Zr2Ga (space group I4/mcm), on the lattice of Zr2Ni | DFT (LDA) | density of electronic states g(E) within roughly 0.2 eV on either side of the Fermi level: 0.772 states/eV per atom
α-Sn (space group Fd-3m), +1.6% biaxial strain in the (110) plane | DFT (r2SCAN) | density of electronic states g(E) within roughly 0.2 eV on either side of the Fermi level: 0.043 states/eV per atom | strain energy: 4.844 meV per atom | average in-plane normal stress (+ tensile, − compressive): 1.327 GPa
NiB (nickel monoboride) (space group Cmcm) | DFT (r2SCAN) | density of electronic states g(E) within roughly 0.2 eV on either side of the Fermi level: 0.269 states/eV per atom | mean Fermi speed: 4.822 10⁵ m/s | free-carrier plasma energy averaged over all directions: 5.066 eV | ⟨ρλ⟩ (orientational average): 11.03 10⁻¹⁶ Ω m²
silicon-II | DFT-PBE | density of electronic states g(E) within roughly 0.2 eV on either side of the Fermi level: 0.351 states/eV per atom | mean Fermi speed: 12.60 10⁵ m/s
AlB2-type NbB2 (space group P6/mmm), +1% uniaxial strain along [11-20] | DFT-PBEsol | density of electronic states g(E) within roughly 0.2 eV on either side of the Fermi level: 0.335 states/eV per atom | mean Fermi speed: 8.214 10⁵ m/s | free-carrier plasma energy averaged over all directions: 8.413 eV | ⟨ρλ⟩ (orientational average): 6.154 10⁻¹⁶ Ω m² | strain energy: 1.514 meV per atom | uniaxial stress (tension positive): 5.268 GPa
B2 AuMg | DFT-PBEsol | density of electronic states g(E) within roughly 0.2 eV on either side of the Fermi level: 0.272 states/eV per atom | mean Fermi speed: 13.03 10⁵ m/s | free-carrier plasma energy averaged over all directions: 8.812 eV | ⟨ρλ⟩ (orientational average): 8.780 10⁻¹⁶ Ω m²
ordered HgS0.5Te0.5 (space group R3m) | DFT-PBE | density of electronic states g(E) within roughly 0.2 eV on either side of the Fermi level: 0.079 states/eV per atom
CrB-type CaSi (space group Cmcm) | BLYP | density of electronic states g(E) within roughly 0.2 eV on either side of the Fermi level: 0.409 states/eV per atom
Cr3Si-type AlMo3, at 3 GPa | DFT-PBEsol | density of electronic states g(E) within roughly 0.2 eV on either side of the Fermi level: 0.410 states/eV per atom
blue gold (In2Au) | DFT-PBEsol | density of electronic states g(E) within roughly 0.2 eV on either side of the Fermi level: 0.347 states/eV per atom | mean Fermi speed: 11.40 10⁵ m/s | free-carrier plasma energy averaged over all directions: 7.386 eV | ⟨ρλ⟩ (orientational average): 11.18 10⁻¹⁶ Ω m²
Ga2V (space group P6/mmm) | DFT-PBEsol | density of electronic states g(E) within roughly 0.2 eV on either side of the Fermi level: 0.705 states/eV per atom | mean Fermi speed: 2.778 10⁵ m/s | C11: 152.3 GPa | C12: 165.7 GPa | C13: 80.17 GPa | C33: 284.9 GPa
B1 hafnium carbide, +1% biaxial strain in the (110) plane, other dimensions held | DFT-PBE | density of electronic states g(E) within roughly 0.2 eV on either side of the Fermi level: 0.142 states/eV per atom | free-carrier plasma energy averaged over all directions: 3.518 eV | ⟨ρλ⟩ (orientational average): 27.86 10⁻¹⁶ Ω m² | strain energy: 4.528 meV per atom | average in-plane normal stress (+ tensile, − compressive): 5.745 GPa